Simulation summary

We ran DFT-PBEsol on orthorhombic Al3 Mg5 (space group Amm2, no. 38) and found that its average nearest-neighbor distance around Al (CN = 12) is 3.028 Å.